Computed values

formula & symmetry & method & result \\
\hline
C10H10O5Pb & P-1 & r2SCAN+rVV10 & K/G 1.90; longitudinal sound velocity vL 3.30 km/s; shear sound velocity 1.83 km/s; mean acoustic wave velocity 2.04 km/s; ΘD 286 K; κL,min 0.86 W/m·K \\
Y5Rh6In & Immm & r²SCAN & shear modulus of elasticity 41.4 GPa; elastic modulus (E) 112 GPa; Poisson's ratio (μ) 0.35; volumetric mass density 8.46 g cm⁻³; modulus of hydrostatic compression 123 GPa; universal elastic anisotropy index 0.02 \\